We ran DFT-r2SCAN on TlInS (Cmcm) (-1.6% biaxial strain in the (001) plane) (remark: without LO-TO splitting) and found that its highest optical phonon frequency at Γ is 223 1/cm.
We ran LMBJ on LiSrSb (P4/nmm) (remark: doubtful) and found that its directional harmonic mean hole mass ⟨1/mh*⟩⁻¹ is 0.348 m₀.
When TiSnTe2Se2 (C2) is calculated with MACE-MPA-0 (machine-learned potential), the volume per atom is 35 Å3/atom.
We ran HSE06+D3 on MoCl6 (P-31m) (at 2 GPa) and found that its volumetric strain is -14.74 %.